Computed values

Q: What does PBEsol ΔSCF on HSE06 geometries give for a Si atom (bonded to 1 F at 1.60 Å, 1 O at 1.65 Å and 2 Si at 2.31 to 2.33 Å; bonded to the added F; 0.8 Å into the Si from the interface) at a Si dangling bond (backed by two Si and one O) with added F (charge 0; 0.2 Å into the Si from the interface) in a stack of Al2O3-covered Si(001) (remark: atoms' shifts narrowly missed their lab check; one small model of the interface; the frozen core made Si's shifts 12% too large in test molecules)?
A: The silicon 2p core-electron binding energy relative to its average inside the Si with the defect absent is 1.65 eV, the initial-state term of the Si 2p XPS chemical shift, measured from the mean peak position within the Si layer of the defect-free model is 0.97 eV and the final-state contribution to the Si 2p core-level shift relative to the mean line inside defect-free Si is 0.68 eV.

Task: estimate the r2SCAN ΔSCF on HSE06 geometries result for a Si atom (bonded to 1 F at 1.60 Å and 3 Si at 2.34 to 2.36 Å; bonded to the added F; 0.8 Å into the Si0.75Ge0.25 from the interface) at a Si dangling bond (backed by three Si, a centre of the Pb family) with added F (charge 0; 0.1 Å into the Si0.75Ge0.25 from the interface) in a stack of SiO2 on Si0.75Ge0.25(110) strained to Si (remark: atoms' shifts narrowly missed their lab check; one small model of the interface; the frozen core made Si's shifts 12% too large in test molecules).
Answer: Si 2p XPS chemical shift relative to the average binding energy inside defect-free Si0.75Ge0.25 0.84 eV

Q: What does PBEsol ΔSCF on HSE06 geometries give for a Si atom (bonded to 1 H at 1.61 Å, 1 Si at 2.31 Å and 3 Ge at 2.36 to 2.62 Å; bonded to the added H; 8.0 Å into the Si0.5Ge0.5 from the other interface) at interstitial H (charge -1; 7.9 Å into the Si0.5Ge0.5 from the interface) in a stack of coherent Si0.5Ge0.5/Si(001) heterostructure with Si0.5Ge0.5 strained to the substrate (remark: atoms' shifts narrowly missed their lab check; one small model of the interface; the frozen core made Si's shifts 12% too large in test molecules)?
A: The Si 2p chemical shift relative to the same atom in the absence of the defect is -0.43 eV, the Si 2p ΔBE, initial-state part (with defect minus without, same atom) is -0.49 eV and the Si 2p chemical shift due to final-state effects, relative to the same atom in the defect-free system is 0.06 eV.

Q: What does r2SCAN ΔSCF on HSE06 geometries give for a Si atom (bonded to 4 O at 1.61 to 1.65 Å; 2.6 Å from the defect's centre; 1.2 Å into the amorphous SiO2 from the interface) at an O vacancy (charge +2; 0.6 Å into the amorphous SiO2 from the interface) in a stack of monoclinic HfO2(001)/amorphous SiO2 stack (remark: atoms' shifts narrowly missed their lab check; one small model of the interface; the frozen core made Si's shifts 12% too large in test molecules)?
A: The E_B − ⟨E_B⟩ for Si 2p (average taken inside the amorphous SiO2 without the defect) is 0.32 eV.

Task: estimate the HSE06 ΔSCF result for a Si atom (bonded to 1 O at 1.65 Å and 3 Si at 2.37 to 2.49 Å; 1.3 Å from the defect's centre; 0.4 Å into the Si from the Si/SiO2 interface at the channel's upper face) at an O vacancy (charge 0; 0.1 Å into the amorphous SiO2 from the Si/SiO2 interface at the channel's upper face) in a stack of HfO2/SiO2 on Si(001) (remark: atoms' shifts narrowly missed their lab check; one small model of the interface; the frozen core made Si's shifts 12% too large in test molecules).
Answer: Si 2p chemical shift relative to the same atom in the absence of the defect -0.60 eV

Task: estimate the HSE06 ΔSCF on r2SCAN geometries result for B on C's site next to Be on Si's site in 4H-SiC [P63mc] (4H polytype, charge -1, on the C site with 4 Si at 1.89 Å and the Si site with 4 C at 1.89 to 1.90 Å, atom: Si with 3 C at 1.87 to 1.91 Å and 1 B at 1.92 Å, 1.9 Å from the defect) (remark: such values missed their lab check; the frozen core may make Si's shifts 10 to 20% too large).
Answer: Si 2p XPS chemical shift vs. the equivalent site in the defect-free crystal -0.93 eV and ΔE_B(Si 2p) relative to the perfect-crystal Si site average -0.95 eV

Q: What does r2SCAN ΔSCF on HSE06 geometries give for a Si atom (bonded to 4 O at 1.57 to 1.71 Å; 3.2 Å from the defect's centre; 2.0 Å into the amorphous SiO2 from the interface) at a Si dangling bond (backed by three C) (charge +1; 0.6 Å into the 4H-SiC from the interface) in a stack of SiO2/4H-SiC(1-100) stack (remark: atoms' shifts narrowly missed their lab check; one small model of the interface; the frozen core made Si's shifts 12% too large in test molecules)?
A: The Si 2p chemical shift relative to the same atom in the absence of the defect is 1.24 eV.

Q: What does r2SCAN ΔSCF on HSE06 geometries give for a Si atom (bonded to 1 O at 1.68 Å, 1 Ge at 2.41 Å and 2 Si at 2.41 to 2.58 Å; 1.4 Å from the defect's centre; 0.4 Å into the Si0.5Ge0.5 from the interface) at an O vacancy (charge 0; 0.7 Å into the amorphous SiO2 from the interface) in a stack of SiO2 on Si0.5Ge0.5(001) strained to Si (remark: atoms' shifts narrowly missed their lab check; one small model of the interface; the alloy is an ordered stand-in; the frozen core made Si's shifts 12% too large in test molecules)?
A: The Si 2p XPS chemical shift relative to the average binding energy inside defect-free Si0.5Ge0.5 is 1.57 eV.

Q: What does LAK ΔSCF on r2SCAN geometries give for a Si atom (bonded to 3 O at 1.62 to 1.68 Å and 1 Si at 2.46 Å; 1.4 Å from the defect's centre; 3.5 Å into the amorphous SiO2 from the electrode's outer plane) at an O vacancy (3.9 Å into the amorphous SiO2 from the electrode's outer plane) in a stack of amorphous SiO2 sandwiched between TiN(001) electrodes with 1.7 additional O atoms/nm² (remark: atoms' shifts narrowly missed their lab check; one small model of the interface; the frozen core made Si's shifts 12% too large in test molecules)?
A: The Si 2p chemical shift relative to the same atom in the absence of the defect is -0.76 eV.

Task: estimate the PBEsol ΔSCF on HSE06 geometries result for a Si atom (bonded to 4 Si at 2.39 to 2.56 Å; 1.9 Å from the defect's centre; 3.5 Å into the Si from the interface) at a Si vacancy with added H (charge +1; 3.1 Å into the Si from the interface) in a stack of SiO2-covered Si(001) (model #3) (remark: atoms' shifts narrowly missed their lab check; one small model of the interface; atoms move off their sites; the frozen core made Si's shifts 12% too large in test molecules).
Answer: Si 2p chemical shift relative to the same atom in the absence of the defect 0.44 eV, Si 2p ΔBE, initial-state part (with defect minus without, same atom) 0.83 eV and Si 2p chemical shift due to final-state effects, relative to the same atom in the defect-free system -0.39 eV

Task: estimate the PBEsol ΔSCF on HSE06 geometries result for a Si atom (bonded to 4 N at 1.69 to 1.90 Å; 4.9 Å from the defect's centre; 2.4 Å into the amorphous Si3N4 from the interface) at a Si dangling bond (backed by three N) with Al in place of the Si (charge 0; 1.8 Å into the amorphous Si3N4 from the interface) in a stack of Si3N4 capped with SiO2 (remark: atoms' shifts narrowly missed their lab check; one small model of the interface; the frozen core made Si's shifts 12% too large in test molecules).
Answer: Si 2p chemical shift relative to the same atom in the absence of the defect 0.00 eV, Si 2p ΔBE, initial-state part (with defect minus without, same atom) 0.00 eV and Si 2p chemical shift due to final-state effects, relative to the same atom in the defect-free system 0.00 eV

Q: What does r2SCAN ΔSCF on HSE06 geometries give for a Si atom (bonded to 2 N at 1.80 to 1.88 Å and 2 Si at 2.40 to 2.51 Å; 1.6 Å from the defect's centre; 1.5 Å into the amorphous Si4O5N2 from the interface) at an N vacancy (charge 0; spin moment 1 μB; 1.6 Å into the amorphous Si4O5N2 from the interface) in a stack of Si4O5N2-covered Si(001) (remark: atoms' shifts narrowly missed their lab check; one small model of the interface; the mean of any spin-split line; the carrier is trapped on other atoms nearby; the frozen core made Si's shifts 12% too large in test molecules; includes this model's interface dipole)?
A: The silicon 2p core-electron binding energy relative to its average inside the Si with the defect absent is 2.27 eV.

Q: What does PBEsol ΔSCF on HSE06 geometries give for a Si atom (bonded to 1 H at 1.68 Å, 3 Si at 2.33 to 2.34 Å and 1 Ge at 2.57 Å; bonded to the added H; 7.8 Å into the Si0.75Ge0.25 from the other interface) at interstitial H (charge -1; 7.8 Å into the Si0.75Ge0.25 from the interface) in a stack of coherent Si0.75Ge0.25/Si(001) heterostructure with Si0.75Ge0.25 strained to the substrate (remark: atoms' shifts narrowly missed their lab check; one small model of the interface; the frozen core made Si's shifts 12% too large in test molecules)?
A: The Si 2p XPS chemical shift relative to the average binding energy inside defect-free Si0.75Ge0.25 is -0.37 eV, the initial-state term of the Si 2p XPS chemical shift, measured from the mean peak position within the Si0.75Ge0.25 layer of the defect-free model is -0.40 eV and the contribution of final-state effects to the silicon 2p XPS peak shift from the mean position inside the Si0.75Ge0.25 without the defect is 0.03 eV.

Q: What does r2SCAN ΔSCF on HSE06 geometries give for a Si atom (bonded to 1 H at 1.42 Å and 3 N at 1.76 to 1.79 Å; 2.7 Å from the defect's centre; 2.2 Å into the amorphous Si3N4 from the interface at the metal face (0001) of Al0.25Ga0.75N) at interstitial H (charge -1; 0.9 Å into the amorphous Si3N4 from the interface at the metal face (0001) of Al0.25Ga0.75N) in a stack of Al0.25Ga0.75N capped with Si3N4 on its polar surfaces (remark: atoms' shifts narrowly missed their lab check; one small model of the interface; a bond of the stack has broken; the frozen core made Si's shifts 12% too large in test molecules)?
A: The Si 2p chemical shift relative to the same atom in the absence of the defect is -1.80 eV.

Task: estimate the PBEsol ΔSCF on HSE06 geometries result for a Si atom (bonded to 1 F at 1.57 Å and 3 O at 1.59 to 1.61 Å; bonded to the added F; 3.7 Å into the amorphous SiO2 from the interface) at an O vacancy with added 2 F (charge 0; 5.3 Å into the amorphous SiO2 from the interface) in a stack of SiO2 on InGaZnO4 (both amorphous, model 2) (remark: atoms' shifts narrowly missed their lab check; one small model of the interface; the frozen core made Si's shifts 12% too large in test molecules).
Answer: Si 2p chemical shift relative to the same atom in the absence of the defect 0.30 eV, Si 2p ΔBE, initial-state part (with defect minus without, same atom) 0.18 eV and Si 2p chemical shift due to final-state effects, relative to the same atom in the defect-free system 0.12 eV

Task: estimate the HSE06 ΔSCF on r2SCAN geometries result for Hf on Y's site next to Si on Y's site in cubic Y2O3 [Ia-3] (charge -2, on the Y site with 6 O at 2.25 to 2.33 Å and the Y site with 6 O at 2.28 Å, atom: Si with 2 O at 1.77 to 1.81 Å, part of the defect) (remark: such values missed their lab check; the frozen core may make Si's shifts 10 to 20% too large).
Answer: Si 2p BE shift referenced to the silicon-on-yttrium defect with charge +1 -4.23 eV